1. (001) FeSi-type MnSi surface, 9.0 Å thick: RPBE (remark: doubtful: it includes the strain energy of another functional's geometry) surface energy 1.9 J/m²